cubic BaScO<sub>3</sub> (Pm-3m), Bi dopant on a Sc site, substitution level 1/8 by DFT-HSE06 → DOS near E<sub>F</sub> (about ±0.4 eV) 0.640 states/eV per atom
triclinic Si<sub>7</sub>C<sub>3</sub>Ge<sub>4</sub> (P1), Bi dopant on a Si site (site 6 of 7), substitution level 1/14 by DFT-PBEsol → DOS near E<sub>F</sub> (about ±0.4 eV) 0.130 states/eV per atom
monoclinic Ni<sub>2</sub>Se<sub>3</sub>S (C2/m) by PBEsol+DMFT → largest long-lived d-shell local moment in the paramagnetic state 0.089 μB, maximum short-time (τ = 0) d-shell moment 1.095 μB, ratio of the quasiparticle effective mass to the band mass 1.152
hexagonal ZrCuSn (P6<sub>3</sub>mc) by DFT-HSE06 → DOS near E<sub>F</sub> (about ±0.4 eV) 0.307 states/eV per atom